Simulation summary

Within r2SCAN+rVV10, the reaction B-O + NH3 → B-NH2 + H-O of one molecule with one B-O bond in BPSG (Si$_{28}$B$_{6}$P$_{4}$O$_{75}$ model, Si:B:P = 14:3:2) (at one 1.36 Å bond picked for a low product, with the attacked B bonded to 3 O, and the leaving O to 1 B and 1 Si at an angle of 149° to the bond, in the product) (remark: the glass is a bond-switching model; other bonds change too) is found to have a Bader charge of the attacked B of 2.37 e, a Bader charge of the leaving O of -1.48 e, a Bader charge of the molecule's N of -1.65 e and a Bader charge of the transferred H of 0.67 e.
Within r2SCAN+rVV10, the reaction B-C + HF → B-F + H-C of one molecule with one B-C bond in amorphous SiBCN with 8% H (modelled as Si28B24N54C8H10) (at one 1.55 Å bond picked for a low transition state, with the attacked B bonded to 2 N and 1 C, and the leaving C to 3 B and 1 Si at angles of 93°, 99° and 105° to the bond, at the transition state) (remark: the glass is a bond-switching model) is found to have a Bader charge of the attacked B of 2.24 e, a Bader charge of the leaving C of -2.37 e, a Bader charge of the molecule's F of -0.76 e and a Bader charge of the transferred H of 0.42 e.
The reaction B-O + HF → B-F + H-O of one molecule with one B-O bond in Si$_{30}$B$_{8}$O$_{72}$ model of borosilicate glass with four B for every 15 Si (at one 1.38 Å bond picked for a low product, with the attacked B bonded to 3 O, and the leaving O to 2 B at an angle of 130° to the bond, with the molecule beside it, before it reacts) was studied in r2SCAN+rVV10 (remark: the glass is a bond-switching model), where its Bader charge of the attacked B equals 2.43 e, its Bader charge of the leaving O equals -1.62 e, its Bader charge of the molecule's F equals -0.78 e and its Bader charge of the transferred H equals 0.75 e.